{"compound": "GaSb3SeTe5", "system": "ultrathin sheet", "method": "PET-OMAD-S (machine-learned potential)", "remark": "without LO-TO splitting", "highest-frequency Γ mode without LO–TO splitting [cm-1]": 183}
{"compound": "Ti6GaBSb", "space_group": "P-6", "system": "at p = 4 GPa", "method": "DFT-LDA", "theoretical electronic band gap [eV]": 0.00}
{"compound": "CdHgZnSe3", "space_group": "P3m1", "method": "PET-OMat-S+D3(BJ) (machine-learned potential)", "B0 [GPa]": 51}
{"compound": "BaSrHf2O6", "space_group": "Fm-3m", "method": "r²SCAN", "E_f [eV per atom]": -3.63}
{"compound": "PbSiO4", "space_group": "Cmmm", "method": "DFT-LDA", "G_VRH [GPa]": 58.63, "Young's modulus (Voigt–Reuss–Hill average) [GPa]": 161.5, "Poisson's ratio from the Hill-averaged bulk and shear moduli": 0.377, "vL (polycrystal) [km s⁻¹]": 6.163, "transverse acoustic velocity vT in polycrystalline form [km s⁻¹]": 2.737, "Debye temperature from elastic constants [K]": 418.8}
{"compound": "ScInGa2O6", "space_group": "R3", "method": "GGA-PBEsol", "average electron effective mass [m₀]": 0.29}
{"compound": "HgZnSe2", "space_group": "R3m", "method": "PET-OMat-S (machine-learned potential)", "remark": "doubtful: it includes the strain energy of another functional's geometry", "E_f [eV per atom]": -0.41}
{"compound": "wurtzite AlN", "system": "+1.5% uniaxial deformation along [11-20]", "method": "GGA-PBE", "energy difference ΔE with respect to the unstrained lattice [meV/atom]": 2.263, "uniaxial stress σ (positive in tension) [GPa]": 4.542}